Crystal & Symmetry & Functional & Real part of the dielectric function at 633 nm & Imaginary permittivity ε″ at 633 nm \\
\hline
TiPd$_2$Pt intermetallic & No. 123 & r2SCAN & 6.8 & 49 \\
Sr$_2$Pd$_3$Bi$_3$ intermetallic & No. 71 & r2SCAN+rVV10 & 0.25 & 12 \\
ScMo$_2$Al intermetallic & No. 216 & r2SCAN & -0.23 & 22 \\
LaMg6Ge2 & P4/mmm & r2SCAN & -11 & 29 \\
AcIrAsO & No. 129 & r2SCAN & 8.1 & 4.0 \\
Mg$_4$NiIrIn$_2$ intermetallic & No. 187 & r2SCAN & -6.4 & 17 \\
Pt3SnBi2 & Cmcm & r2SCAN & -16 & 19 \\
calcium copper germanide CaCuGe$_3$ & No. 12 & r2SCAN & 0.20 & 21 \\
ScMg$_3$Pd$_2$ intermetallic & No. 26 & r2SCAN & -12 & 15 \\
Ni5Pd4 & I4/mmm & r2SCAN & -17 & 19 \\
ScAu2In & Fm-3m & r2SCAN & -9.9 & 15 \\
NiAu$_4$Zn$_2$ intermetallic & No. 139 & r2SCAN & -17 & 26 \\